Calculated properties

Compound & Case & Method & Remark & Core-level F 1s binding energy (from the vacuum level of the adsorbate-free surface, calibrated to one measured line) [eV] \\
\hline
clean monoclinic HfO2(-111) slab & F atom (bonded to Xe) of intact adsorbed XeF2, at a coverage of 0.76/nm² & r2SCAN ΔSCF on r2SCAN+rVV10 geometries & its lab check passed, but had no case like this; at best metastable, as a reacted form is lower; less sure, as electrons probably drifted into a level that the hole pulls down & 690.62 \\
hydroxylated hexagonal La2O3(0001), with 10.0 OH per nm² & F atom (bonded to Mo, and to 2 La of the surface) of intact adsorbed MoF6, coverage 0.83 per nm² & PBEsol ΔSCF on r2SCAN+rVV10 geometries & its lab check passed, but had no case like this; one of several forms of this termination; the surface is metastable, as it has a lower form; a bond of the surface opens; a little less sure, as it converged slowly & 688.12 \\